CH3-terminated amorphous SiO2 (4.1 Si-CH3 nm⁻²), C atom (in C4H8O; bonded to 3 H and C) of reacted butanal (turned into C5H11O (with CH3 from the slab, on Si)), 0.69 nm⁻² coverage by HSE06 ΔSCF on r2SCAN+rVV10 geometries (remark: not checked against measurements; one small patch, and a learned potential made the glass; other products may be lower) => core-level C 1s binding-energy shift (relative to C bonded to 3 H and C in gaseous butanal) -1.05 eV
a-InGaZnO (In:Ga:Zn = 1:3:2), O atom (neighbours Ga at 1.87 Å (which has 5 O), Zn at 1.96 Å (4 O), In at 2.11 Å (5 O); H at 2.25 Å; 2.25 Å from the defect) at interstitial H (charge 0; as H on metal; nearest metals Zn at 1.9 Å, In at 2.2 Å, Ga at 2.2 Å, Ga at 3.1 Å and Ga at 3.3 Å) by DFT-r2SCAN (remark: a learned potential made the glass; the structure isn't a minimum in HSE06; this form is never the stable one in HSE06) => s-projected atomic spin population (PAW sphere) 0.005 electrons, p-orbital spin population in the atom's PAW sphere 0.153 electrons
bare Mo(110) surface, MoOF4 adsorbed on a full inhibitor layer of butanethiol (bound by BuSH → C4H9S* + ½ H2; 5.9 per nm²), 1.54 nm² supercell, gas pressure 10 Pa by transition-state theory on r2SCAN+rVV10 (remark: not checked against measurements; it binds more strongly between the inhibitors; rates may be too high at low temperature; the adsorbed precursor is ionized, so this holds only at about one per cell; with estimated vibrations) => log10 θ_eq of the intact molecule at 400 °C, neglecting reactions -3.3
zinc-blende InP (F-43m, cubic), substitutional C on the In site (C_In), q = +1, n_def = 1 × 10²⁰ cm⁻³, no scattering by free carriers by r2SCAN + T-matrix and Boltzmann transport (remark: this method missed its lab check on dopants that give free carriers) => average inverse relaxation time for phonon-defect scattering at 0.5 THz (mass term only) 0.039 ns⁻¹, average inverse relaxation time for phonon-defect scattering at 1 THz (mass term only) 0.68 ns⁻¹, average inverse relaxation time for phonon-defect scattering at 1.5 THz (mass term only) 4.1 ns⁻¹, average inverse relaxation time for phonon-defect scattering at 2 THz (mass term only) 17 ns⁻¹, average inverse relaxation time for phonon-defect scattering at 3 THz (mass term only) 95 ns⁻¹
rock-salt MgO, Ti interstitial defect (Ti_i) by G0W0 from r2SCAN + r2SCAN relaxation energies (remark: a lower state may be missing; less sure for a partly filled d or f shell; an unsure finite-size correction; the host's gap may be too narrow; not converged with the cell's size; not checked against measurements) => ε(3+/2+) − E_v 5.10 eV
α-Al2O3 (0001) (hydroxylated, bridging OH: 15.3 nm⁻²), Al atom (in AlCl2; bonded to 2 Cl, and to 3 O of the surface) of the adsorbed product of the step O-H* + AlCl3 → O-AlCl2* + HCl, 0.73 nm⁻² coverage by r2SCAN ΔSCF on r2SCAN+rVV10 geometries (remark: its lab check passed, but had no case like this; its calibration, in a metal, may not carry over; the product may have lower forms) => Al 2p3/2 BE (vs. E_vac of the adsorbate-free surface, one-point calibration to experiment) 78.68 eV
the gas-phase dissociative electron attachment e⁻ + SiHFCl2 → SiHFCl + Cl⁻ by PBE0-D3(BJ)//ωB97X-D3(BJ) (remark: not checked against measurements) => thermochemical threshold at 0 K 1.24 eV
Si0.5Ge0.5(100)-(2×1) slab with one H adsorbed on each atom of the surface dimers, reaction Si-H* + HfCl4 → Si-Cl* + HfHCl3, A = 1.22 nm² per cell by ωB97M-V//r2SCAN+rVV10 (remark: r2SCAN+rVV10 missed its lab check on barriers; one random arrangement of the alloy) => barrier height measured from the adsorbed state 1.24 eV, saddle-point energy relative to the isolated reactants 0.61 eV
short-circuited capacitor of tetragonal P4mm BaTiO3(001) with Ru-terminated RuAl(001) electrodes, 17 cation layers, BaO-terminated, CsCl-type RuAl strained to match the film, abrupt interfaces, single domain by PBEsol on r2SCAN+rVV10 geometries (remark: the same calculation in HSE06 missed its lab check; the electrode is strained by up to 5.9%; carriers spilled into the film in r2SCAN+rVV10, so barriers and fields reflect a pinned band edge, not the interface) => electron SBH at the interface on the tail side of the polarization vector -0.02 eV, electron barrier height for polarization directed toward the interface -0.20 eV, hole Schottky barrier height with polarization pointing away from the interface 1.84 eV, p-type Schottky barrier with polarisation pointing towards the interface 2.02 eV
Ta2Te3 (C2/m, monoclinic), crystal structure from r²SCAN, cell edges b, c, a in order of increasing length by HSE06 + Boltzmann transport with a constant relaxation time (remark: the same calculation in r2SCAN missed its lab check on Hall coefficients for a constant mean free path; without dispersion, so weakly bound layers or chains may lie too far apart; so anisotropic that a polycrystal's value can lie far from the mean) => direction-averaged ordinary low-field Hall coefficient R_H at 295 K (negative for electrons) -6.65 ×10⁻¹⁰ m³/C
PtAl (P2_13, cubic), Pt interstitial (Pt_i) by DFT-r2SCAN (remark: this method missed its lab check on diffusion in compounds) => barrier height for migration 0.94 eV, activation energy for diffusion (formation + migration), stoichiometric crystal at 300 °C 5.08 eV
monoclinic HfO2(-111) fluorinated to 18.3 F atoms/nm², C atom (bonded to 2 C and N) of intact adsorbed aniline, 0.76 nm⁻² coverage by r2SCAN+rVV10 (remark: the surface is metastable, as it has a lower form; a bond of the surface opens) => C-C bond distance 1.39 Å, bond length d(C-N) 1.45 Å, height h above the top non-H atom of the adsorbate-free slab 0.9 Å